Simulation summary

amorphous InGaZnO4, O atom (bonded to 1 In, 1 Ga and 2 Zn; 2.75 Å from the defect) at interstitial H (charge +1; as a hydroxyl; nearest metals Ga at 2.4 Å, Zn at 2.4 Å, Zn at 2.5 Å, Zn at 2.8 Å and Ga at 2.9 Å) | LAK on r2SCAN geometries (remark: such values missed their lab check; a learned potential made the glass) | quadrupole coupling C_Q of ¹⁷O 2.12 MHz